Calculated properties

Q: What does r2SCAN give for a Zn atom (with a share of the trapped electrons; neighbours O at 1.93, 1.94 and 2.03 Å; nearest metal In at 2.64 Å; 1.99 Å from the defect) at an O vacancy holding one H (charge -1; as H on metal; the missing O was bonded to 1 In, 1 Ga and 1 Zn; nearest metals In at 2.0 Å, Zn at 2.0 Å, Ga at 2.0 Å, Ga at 3.0 Å and Zn at 3.7 Å) in amorphous InGaZnO4 with a low mass density of 4.75 g cm⁻³ (remark: such values missed their lab check; a learned potential made the glass; it may ionize in a larger cell; metals trap two of the electrons, and in HSE06 such forms are almost never as stable as charge +1)?
A: The quadrupole coupling C_Q of ⁶⁷Zn is -12.3 MHz and the field-gradient asymmetry η is 0.33.